First-principles data

Q: What does rev-vdW-DF2 give for the step NH<sub>3</sub>* + Cl* → NH<sub>2</sub>* + HCl* on the Al-terminated γ-TiAl(110) surface (remark: this method missed its lab check; a lower minimum lies just before the saddle)?
A: The reaction barrier referenced to the separately adsorbed reactants is 1.43 eV.